formula; space group; case; method; distance from V to its nearest atom (in the bulk, charge 0) [Å]; Löwdin charge of V (in the bulk, charge 0) [e]; Hirshfeld moment of V (in the bulk, charge 0) [μB]; relaxation volume (in the bulk, charge 0) [Å³]
SiC; P63mc; V on Si's site at the C core of the basal 90° Shockley partial, 4H polytype, Burgers vector 1/3⟨1-100⟩, line along ⟨11-20⟩, glide plane (0001), core structure: glide set, with the double-period reconstruction, one defect per 12.3 Å of line; r2SCAN; 1.96; 1.13; 0.92; 3.9